[DFT-r2SCAN] Ag8GaZn2 [C2/m]: magnitude of C_Q(Ga) = 6.57 MHz, highest NQR transition frequency for Ga = 3.32 MHz